Computed values

Formula	Space group	Method	Remark	ΔH$_{f}$ [eV/atom]
NaBaTi$_{2}$O$_{6}$ (sodium barium titanium oxide)	P4/mmm, No. 123	BEEF-vdW	-	-2.73
Mg$_{2}$Zn$_{2}$S$_{3}$Te	P3m1, No. 156	MACE-MPA-0 (machine-learned potential)	-	-0.91
SnSi$_{5}$ (tin silicide)	Imm2, No. 44	PET-OMAD-S (machine-learned potential)	-	0.07
Cu$_{2}$InGaTe$_{2}$Se$_{2}$	P1, No. 1	DFT (LDA)	-	-0.33
Pt$_{2}$GaSi (platinum gallium silicide)	P4/mmm, No. 123	WC	doubtful: it includes the strain energy of another functional's geometry	-0.41
MgMnNi4Au2N2	I4/mmm	optPBE-vdW	not the ground state	-0.26
intermetallic MoPt$_{2}$Zn	P4/mmm, No. 123	DFT-HSE06	-	-0.51
TiRu$_{2}$Ge (titanium ruthenium germanide)	P4/mmm, No. 123	MS2	-	-0.72